Calculated properties

compound; space group; system; method; remark; E_form [eV]
tetragonal Sn₂ZnPt₉; P4/mmm, #123; neutral Sn_Pt center (site 4 of 4), pure-element reservoirs, 24-atom supercell; r²SCAN+SOC; doubtful: it includes the strain energy of another functional's geometry; -0.02
triclinic GaAgBr₂I₂; P1, #1; neutral Ga_Br center (site 1 of 2), pure-element reservoirs, 30-atom supercell; GGA-PBEsol; -; 2.46
monoclinic AlAg₂Pd₃; C2/m, #12; neutral V_Ag center (site 3 of 3), pure-element reservoirs, 36-atom supercell; r²SCAN+D3(BJ)+SOC; doubtful: it includes the strain energy of another functional's geometry; 1.64
orthorhombic Au₃PtSc₄; Pmmm, #47; neutral Au_Sc center (next to 4 Au, 4 Pt and 6 Sc), pure-element reservoirs, 32-atom supercell; r²SCAN; -; 0.13
monoclinic HfSeTe; C2/m, #12; neutral Hᵢ center, pure-element reservoirs, 36-atom supercell; r²SCAN; doubtful: it includes the strain energy of another functional's geometry; 1.11
tetragonal AuMgSb; I-4m2, #119; neutral V_Mg center, in-plane strain: -2% biaxial, plane: (001), cell size: 24 atoms, μ_i = μ_i(pure element); r²SCAN+D3(BJ); doubtful: it includes the strain energy of another functional's geometry; 0.90
NbRuNiAl; I-4m2; neutral Al vacancy, 32-atom cell, from the pure elements; HSE; doubtful: it includes the strain energy of another functional's geometry; 3.52
tetragonal Ni₇Pt₂Fe₃; P4/mmm, #123; neutral V_Ni center (next to 4 Fe, 6 Ni and 2 Pt), pure-element reservoirs, 48-atom supercell; BEEF-vdW; doubtful: it includes the strain energy of another functional's geometry; 1.46